K3BiPu2Te6 (C2/m) by r²SCAN+rVV10 -> m_e* along a 4.5 m_e